Simulation summary

a-In–Ga–Zn–O with cation ratio In:Ga:Zn = 1:3:2, Ga atom (bonded to 4 O; 3.74 Å from the defect) (the higher in coupling of 2 such) at an O vacancy (charge 0; the missing O was bonded to 3 Ga; nearest metals Ga at 1.4 Å, Ga at 1.7 Å, Ga at 2.1 Å, Ga at 3.5 Å and Ga at 3.5 Å) / r²SCAN (remark: such values missed their lab check; a learned potential made the glass) / quadrupole coupling C_Q of ⁷¹Ga 15.2 MHz / field-gradient asymmetry η 0.36
InGaZnO4 (amorphous, low density, 4.75 g/cm³), Ga atom (neighbours O at 1.81, 1.84 and 1.87 Å; H at 1.63 Å; nearest metal Zn at 3.03 Å; 1.63 Å from the defect) at an O vacancy holding one H (charge +1; as H on metal; the missing O was bonded to 2 In and 1 Ga; nearest metals Ga at 1.8 Å, In at 2.3 Å, In at 2.7 Å, Zn at 3.2 Å and In at 3.5 Å) / r²SCAN (remark: such values missed their lab check; a learned potential made the glass; the sign means little, as η is near 1) / quadrupole coupling C_Q of ⁷¹Ga -8.2 MHz / field-gradient asymmetry η 0.92
a-In–Ga–Zn–O with cation ratio In:Ga:Zn = 2:1:2, Ga atom (neighbours O at 1.84, 1.91, 2.07 and 2.20 Å; H at 1.68 Å; nearest metal Zn at 2.91 Å; 1.68 Å from the defect) at an O vacancy holding one H (charge +1; as H on metal; the missing O was bonded to 1 In, 1 Ga and 1 Zn; nearest metals Ga at 1.8 Å, Zn at 1.9 Å, In at 2.2 Å, In at 3.5 Å and Ga at 3.5 Å) / LAK on r2SCAN geometries (remark: such values missed their lab check; a learned potential made the glass) / quadrupole coupling C_Q of ⁷¹Ga -20.1 MHz / field-gradient asymmetry η 0.85
amorphous In-Ga-Zn oxide (In:Ga:Zn = 1:2:1), Ga atom (bonded to 4 O at 1.77 to 1.90 Å), defect-free, quenched sample 4 / r²SCAN (remark: such values missed their lab check; a learned potential made the glass) / quadrupole coupling C_Q of ⁷¹Ga 24.4 MHz / field-gradient asymmetry η 0.67
a-In–Ga–Zn–O with cation ratio In:Ga:Zn = 1:1:2, Ga atom (bonded to 4 O at 1.80 to 1.88 Å), defect-free, quenched sample 1 / HSE06 on r2SCAN geometries (remark: such values missed their lab check; a learned potential made the glass) / quadrupole coupling C_Q of ⁷¹Ga 20.4 MHz
Ga2O3 with an amorphous structure, Ga atom (bonded to 4 O; to 5 O without the defect; 3.10 Å from the defect) at interstitial H (charge -1; as a hydroxyl; nearest metals Ga at 2.0 Å, Ga at 2.5 Å, Ga at 2.5 Å, Ga at 3.1 Å and Ga at 3.7 Å) / r²SCAN (remark: such values missed their lab check; a learned potential made the glass; metals trap two of the electrons, and in HSE06 such forms are almost never as stable as charge +1) / quadrupole coupling C_Q of ⁷¹Ga 21.2 MHz / field-gradient asymmetry η 0.25
amorphous oxide of In and Ga in the atomic ratio 1:2, Ga atom (bonded to 4 O at 1.82 to 1.87 Å), defect-free, quenched sample 1 / r²SCAN (remark: such values missed their lab check; a learned potential made the glass) / quadrupole coupling C_Q of ⁷¹Ga 17.5 MHz / field-gradient asymmetry η 0.50
amorphous oxide of In and Ga in the atomic ratio 1:5, Ga atom (bonded to 5 O at 1.91 to 2.02 Å), defect-free, quenched sample 2 / LAK on r2SCAN geometries (remark: such values missed their lab check; a learned potential made the glass) / quadrupole coupling C_Q of ⁷¹Ga 15.0 MHz